Calculated properties

| Formula | System | Method | Remark | Result |
|---|---|---|---|---|
| Rh(111) (clean surface) | reaction Ru(EtCp)2 → C14H17Ru* + H* (by C-H scission; Ru(EtCp)2 = bis(ethylcyclopentadienyl)ruthenium) at a full inhibitor layer of (dimethylamino)trimethylsilane (bound by SiMe3(NMe2) → SiC5H14N* + ½ H2; 2.0 per nm²), less one molecule per cell,, surface cell area 0.99 nm² | r²SCAN+rVV10 | r2SCAN+rVV10's magnetism here may be an artefact | reacting C···H separation at the transition state 1.46 Å; reacting H···Rh separation at the transition state 1.61 Å; reacting C···Rh separation at the transition state 2.03 Å |
| bare Pt(111) | reaction Hf(NMe2)4 → C8H23HfN4* + H* (by C-H scission; Hf(NMe2)4 = tetrakis(dimethylamido)hafnium) at a full inhibitor layer of butanal (bound by butanal → C4H7O* + ½ H2; 5.4 per nm²), less one molecule per cell,, 1.67 nm² cell | r²SCAN+rVV10 | the reference layer relaxed to a lower form | reacting C···H separation at the transition state 1.63 Å; reacting H···Pt separation at the transition state 1.67 Å; reacting C···Pt separation at the transition state 3.76 Å |
| bare Cu(111) | reaction Al(iBu)3 → C12H26Al* + H* (by C-H scission; Al(iBu)3 = triisobutylaluminium) at a full inhibitor layer of aniline (bound by aniline → C6H6N* + ½ H2; 5.4 per nm²), less one molecule per cell,, 1.48 nm² cell | r²SCAN+rVV10 | - | reacting C···H separation at the transition state 1.83 Å; reacting H···Cu separation at the transition state 3.01 Å; reacting C···Cu separation at the transition state 4.12 Å |
| Mo(110) with a (2×1) overlayer of 0.5 ML O in threefold hollow sites | reaction Ru(EtCp)2 → C14H17Ru* + H* (by C-H scission, on the surface's metal atoms; Ru(EtCp)2 = bis(ethylcyclopentadienyl)ruthenium) at a full inhibitor layer of butanethiol (bound by BuSH → C4H9S* + ½ H2; 5.0 per nm²), less one molecule per cell,, surface cell area 1.82 nm² | r²SCAN+rVV10 | an unconfirmed saddle; the reference layer relaxed to a lower form | reacting C···H separation at the transition state 1.78 Å; reacting H···Mo separation at the transition state 1.84 Å; reacting C···Mo separation at the transition state 2.53 Å |
| Ru(0001) (clean surface) | reaction Ru(tmm)(CO)3 → C7H5O3Ru* + H* (by C-H scission; Ru(tmm)(CO)3 = tricarbonyl(trimethylenemethane)ruthenium) at a full inhibitor layer of 1,2-ethanedithiol (bound by ethanedithiol → C2H5S2* + ½ H2; 3.2 per nm²), surface cell area 1.57 nm² | r²SCAN+rVV10 | - | reacting C···H separation at the transition state 1.62 Å; reacting H···Ru separation at the transition state 1.93 Å; reacting C···Ru separation at the transition state 2.03 Å |
| W(110) (clean surface) | reaction HfCp(OMe)3 → C8H13HfO3* + H* (by C-H scission; HfCp(OMe)3 = (cyclopentadienyl)trimethoxohafnium) at a full inhibitor layer of butanethiol (bound by BuSH → C4H9S* + ½ H2; 6.1 per nm²), less one molecule per cell,, surface cell area 1.48 nm² | r²SCAN+rVV10 | an unconfirmed saddle; the inhibitors move aside, over an unknown barrier; the reference layer relaxed to a lower form | reacting C···H separation at the transition state 1.37 Å; reacting H···W separation at the transition state 1.82 Å; reacting C···W separation at the transition state 2.36 Å |
| Co(0001) (clean surface) | reaction CoCp2 → C10H9Co* + H* (by C-H scission; CoCp2 = bis(cyclopentadienyl)cobalt) at a full inhibitor layer of acetic acid (bound by AcOH → C2H3O2* + ½ H2; 6.8 per nm²), less one molecule per cell,, surface cell area 1.47 nm² | r²SCAN+rVV10 | the inhibitors move aside, over an unknown barrier | reacting C···H separation at the transition state 1.78 Å; reacting H···Co separation at the transition state 1.49 Å; reacting C···Co separation at the transition state 1.88 Å |
| bare WC(0001), W-terminated | reaction Ru(EtCp)2 → C14H17Ru* + H* (by C-H scission; Ru(EtCp)2 = bis(ethylcyclopentadienyl)ruthenium) at a full inhibitor layer of (dimethylamino)trimethylsilane (bound by SiMe3(NMe2) → SiC4H12N* + CH3*; 1.1 per nm²), surface cell area 0.88 nm² | r²SCAN+rVV10 | an unconfirmed saddle | reacting C···H separation at the transition state 1.50 Å; reacting H···W separation at the transition state 1.86 Å; reacting C···W separation at the transition state 2.33 Å |